Calculated properties

r2SCAN+rVV10 on rescaled PBEsol geometries gives magnesium as a solute on the (110) face of Mo in Im-3m (unreconstructed vicinal (5 4 -1) surface, steps along [1-11], terrace width 11.5 Å, one Mg atom per 8.1 Å of step length) (remark: this method missed its lab check) a step-edge binding energy E<sub>b</sub> (most favourable terrace site to most favourable step site, positive for attraction to the step) of 0.49 eV, a step energy change Δβ per unit length (Mg moved from terrace to step) of -60 meV/Å, a log₁₀ of the step/terrace Boltzmann population ratio per site at 25 °C (lowest-energy site of each, dilute limit) of 8.3, a log₁₀ of the step/terrace Boltzmann population ratio per site at 200 °C (lowest-energy site of each, dilute limit) of 5.3 and a log₁₀ of the step/terrace Boltzmann population ratio per site at 400 °C (lowest-energy site of each, dilute limit) of 3.7.
HSE06 gives the (Zr<sub>Al</sub> + Ga<sub>Al</sub>) complex in 2H-AlN (charge 0, spin 1/2, about Cs symmetry, nucleus: Al with 4 N at 1.85 to 1.90 Å, 3.25 Å from the atom with the most spin, mean of 2 alike) a quadrupole coupling constant C<sub>Q</sub>(²⁷Al) of 2.37 MHz, an EFG asymmetry parameter η of 0.78, a Voronoi spin population of the atom of 0.009 electrons, a l = 0 projected spin population in the atom's PAW sphere of 0.001 electrons, a p-projected spin magnetization within the atom's PAW sphere of 0.001 electrons and an atomic d spin population ρ<sub>d</sub> (PAW sphere) of 0.001 electrons.
r2SCAN predicts that an In atom (with a share of the trapped electrons; neighbours O at 2.05, 2.20, 2.28 and 2.52 Å; nearest metal In at 2.97 Å; 1.61 Å from the defect) at an O vacancy with one H 4.1 Å away (charge -1; as H on metal; the missing O was bonded to 1 In and 2 Ga; the metals nearest to the vacant site are In at 1.6 Å, In at 1.6 Å, In at 2.9 Å, In at 3.2 Å and Ga at 3.5 Å) in amorphous oxide of In and Ga in the atomic ratio 2:1 (remark: a learned potential made the glass; metals trap two of the electrons, and in HSE06 such forms are almost never as stable as charge +1) has a defect-induced increase in the s-electron population of the atom's sphere of 0.12.
r2SCAN+rVV10 gives the BF<sub>3</sub> adsorption complex on an isolated two-dimensional WSe<sub>2</sub> single layer (0.66 intact molecules per nm²) a closest-contact distance between adsorbate B and surface Se atoms not bonded to each other of 3.03 Å and a largest Δr(B–F) upon adsorption of 0.004 Å.